Within HSE06 ΔSCF on r2SCAN+rVV10 geometries, a surface Zr atom (bonded to 6 O, and to Br of the adsorbate; 1.3 Å below the adsorbate-free surface's top heavy atom) beside reacted HBr (split into Br (on Zr) and H (on O)) on bare monoclinic ZrO2(-111) (coverage 0.75 per nm²) (remark: its lab check passed, but had no case like this; other products may be lower; less sure for a transition metal in a compound) is found to have a core-level Zr 3d5/2 binding-energy shift (relative to the substrate's own line) of 0.02 eV.